{"compound": "a bilayer of α-In2Se3 (fourfold side down) midway between AbBcA BcCaB and AbBcA CaAbC stacking", "system": "sites lettered from the bottom, anions in capitals", "method": "HSE06-D3(BJ) on r²SCAN+rVV10 geometries", "remark": "not checked against measurements; a layer's own planes slip at some shifts, so it may keep its form only by symmetry; sensitive to the layer spacing, which this method didn't relax", "energy relative to AbBcA BcCaB stacking [meV per unit cell]": 38.00}